Q: What does r2SCAN+rVV10 give for sodium(110) on copper zinc germanium sulfide (110) (remark: this method failed a lab check: work of separation)?
A: The work of separation is 1.69 J/m².

Task: estimate the r2SCAN+rVV10 result for dimolybdenum nitride (001) on Ba2HfS4(001) (remark: this method failed a lab check: work of separation).
Answer: work of separation 1.26 J/m²

Task: estimate the r2SCAN+rVV10 result for Pm-3m Cu3Au(111) on Fddd TiGe2(010).
Answer: work of separation 2.45 J/m², shortest distance across 2.38 Å and contact potential 0.52 eV

Task: estimate the r2SCAN+rVV10 result for R-3m PdCoO2(01-15) on P4/nmm LaOF(101) (remark: this method failed a lab check: work of separation).
Answer: work of separation 1.31 J/m²

Task: estimate the r2SCAN+rVV10 result for nickel germanide (101) on RbLuS2(0001) (remark: this method failed a lab check: work of separation).
Answer: work of separation 0.43 J/m²

Task: estimate the r2SCAN+rVV10 result for the diplatinum silicide (100)/silver(001) interface.
Answer: work of separation 2.46 J/m², work of adhesion (at most twice the metal's surface energy) 2.46 J/m², contact angle 26 degrees and spacing 2.16 Å

Task: estimate the r2SCAN+rVV10 result for Pm-3m YPt3(100) on C2/c V2Se9(110) (remark: this method failed a lab check: work of separation).
Answer: work of separation 2.15 J/m²

Task: estimate the r2SCAN+rVV10 result for lithium bromide (110) on ruthenium diantimonide (110).
Answer: work of separation 0.34 J/m², shortest distance across 2.90 Å and interface dipole -0.19 eV

Q: What does r2SCAN+rVV10 give for SiC2N4(110) on cubic gallium nitride (110)?
A: The work of separation is 0.58 J/m², the shortest distance across is 1.37 Å and the interface dipole is -0.90 eV.

Task: estimate the r2SCAN+rVV10 result for Fm-3m Fe3Al(111) on Fm-3m Cs2ZrCl6(111) (remark: this method failed a lab check: work of separation).
Answer: work of separation 0.59 J/m²

Q: What does r2SCAN+rVV10 give for PrCd(100) on strontium molybdate (001) (remark: this method failed a lab check: work of separation)?
A: The work of separation is 1.72 J/m².

Task: estimate the r2SCAN+rVV10 result for tetragonal zirconia(001) on calcium peroxide (001).
Answer: work of separation 0.68 J/m², shortest distance across 2.16 Å and interface dipole 0.81 eV